Calculated properties

Calculations on Sc2PSe (space group Pmmn) with PET-MAD-S 1.6 (machine-learned potential) (remark: without LO-TO splitting) yield a maximum zone-center phonon frequency (no LO-TO splitting) of 337 cm⁻¹.